Computed values

compound & space group & theory & HSE06 band gap [eV] \\
\hline
BaAg3(PO4)2 & C2/m & HSE & 1.79 \\